Calculated properties

crystal, symmetry, system, experiment, functional, remark, result
Ni3Sn2Bi2, Cm, +2% uniaxial strain along [100], -, PBE, -, volume 20.1 A^3/atom
HfZr3N4, Cmmm, +1.6% biaxial strain in the (010) plane, -, PBE, -, density of states within about 0.2 eV of the Fermi energy 0.350 states/eV per atom; elastic strain energy 10.88 meV/atom; mean biaxial stress (tension positive) 8.802 GPa
8H-ZnS, P63mc, +1.6% biaxial strain in the (0001) plane, "unstrained ZnS (8H, P63mc): band gap = 3.83 eV", HSE06@PBE, -, computed min. direct gap 3.138 eV
titanium orthosilicate, Cmmm, -, -, PBE, -, lowest ω_opt(Γ) (< 0 if imaginary) -32.34 cm⁻¹
HfTi2MoSi4, Pmmm, -, -, PBE, -, lowest ω_opt(Γ) (< 0 if imaginary) -58.90 cm⁻¹
Au6HgSn, R-3m, -, -, PBEsol, -, density of states within about 0.2 eV of the Fermi energy 0.281 states/eV per atom
t-barium tetrafluorostannate, -, +3% uniaxial strain along [110], -, HSE06@PBE, -, computed min. direct gap 4.231 eV
Rb2IBr, P4/mmm, -, -, PBE, -, modulus of rigidity (Hill average) 5.71 GPa; Hill Young's modulus EH 14.84 GPa; C11 29.42 GPa; C12 3.66 GPa; C13 4.02 GPa
HfZr2VO8, Pmm2, -, -, HSE06, -, net spin moment 0.08 μ_B/atom
HfVO4, P4/mmm, on the lattice of HfZrO4, -, PBEsol, -, net spin moment 0.17 μ_B/atom
NaAgAs, P63/mmc, -, -, WC, doubtful, density of states within about 0.2 eV of the Fermi energy 0.421 states/eV per atom
TlTiOSe, Pmm2, -, -, PW91+U, -, net spin moment 0.11 μ_B/atom
CdTiCl6, -, "sheet, +2.4% biaxial strain in its plane", -, PBEsol, without LO-TO splitting, highest-frequency Γ mode without LO–TO splitting 367 cm⁻¹
germanium(II) oxide, Fm-3m, -, -, HSE06, "doubtful: the step to a band edge, which was taken from another method's bands, may not hold here", computed bandgap energy 0.00 eV
NaInFe4O8, F-43m, -, -, MACE-MPA-0 (machine-learned potential), not the ground state, volume 12.1 A^3/atom
Sr2PbZrO6, P4/mmm, -, -, WC, doubtful, hole effective mass (harmonic mean over directions) 0.566 mₑ